{"compound": "polar o-phase (Pca21) Hf₀.₅Zr₀.₅O₂ (110) film with 8 layers of metal ions and vacuum on both sides", "system": "polar axis c, Hf and Zr in alternate planes, with 1 × (O replaced by NH) on each face per 37 Å² cell", "method": "PBEsol on r²SCAN+rVV10 geometries", "remark": "not checked against measurements", "surface energy (mean of both faces, relative to the crystal and free NH3 and H2O at 0 K) [J/m²]": 2.06, "E_rel w.r.t. bulk monoclinic P21/c, NH₃(g) and H₂O(g) at 0 K [meV per cation]": 646.8, "total energy of the corresponding bulk phase relative to the bulk m-phase (P21/c) [meV per cation]": 55.8, "substitution energy relative to the clean slab, per O replaced by NH, with NH₃ as reactant and H₂O as by-product (negative if exothermic) [eV]": 1.072}